Simulation summary

We ran r²SCAN on Cs2TaOCl5 in I4mm and found that its ΔE_f is -2.17 eV/atom.